Calculated properties

Task: estimate the r2SCAN+rVV10 result for CsBI4 (F-43m).
Answer: magnetic moment per atom 0.00 μ_B/atom

Q: What does HSE06+D3 give for Cd9(OH)2I2Cl4F10 (P-3m1)?
A: The theoretical energy gap is 2.10 eV.

Q: What does r2SCAN+rVV10 give for AgS2 (P-1)?
A: The magnetic moment per atom is 0.00 μ_B/atom.

Q: What does HSE06+D3 give for Pb4O3Br2 (Ccce)?
A: The magnetic moment per atom is 0.00 μ_B/atom.

Q: What does r2SCAN give for SrTa4Ru5 (P4/mmm)?
A: The heat of formation is -0.28 eV per atom.

Q: What does r2SCAN give for a (11-20)-oriented Y2RuIr3 surface (R-3m)?
A: The surface energy per unit area is 2.18 J/m2.

Task: estimate the r2SCAN result for CuMnVO4 (Cmcm).
Answer: theoretical lowest direct bandgap 1.36 eV

When Mg3N2 (Ia-3) is measured, the formation enthalpy is -461.2 kJ/mol (298 K).
Task: estimate the r2SCAN result for Mg3N2 (Amm2).
Answer: heat of formation -0.78 eV per atom

Q: What does derived from HSE06, and from the study of doping limits (r2SCAN, against HSE06's band edges) give for NaGe2SiP3 (Pmc2_1)?
A: The width of the Fermi-level window between the doping limits is 1.30 eV.

Task: estimate the r2SCAN result for a (100)-oriented Cu2SiO3 surface (Cmc2_1).
Answer: surface energy per unit area 0.25 J/m2

Q: What does PBEsol give for Nb12Si11B (Amm2)?
A: The shear elastic modulus is 105 GPa and the Young's modulus of elasticity is 268 GPa.

Q: What does r2SCAN give for GaVO2 (R-3m)?
A: The magnetic moment per atom is 0.00 μ_B/atom.

Task: estimate the r2SCAN result for MgTi36SnSi16N18 (P-6m2).
Answer: heat of formation -1.29 eV per atom

When Mg2TiO4 (Fd-3m) is measured, the formation enthalpy is -2164 kJ/mol, or -3.2046 eV/atom (298 K).
Q: What does PBEsol give for normal spinel Mg2TiO4 (Fd-3m)?
A: The heat of formation is -2.95 eV per atom.

Q: What does r2SCAN give for Ag3Si4H4I3 (P-1)?
A: The mean atomic volume is 26.2 A^3/atom.

Q: What does r2SCAN give for K3PtF (Pm-3m)?
A: The heat of formation is -1.18 eV per atom.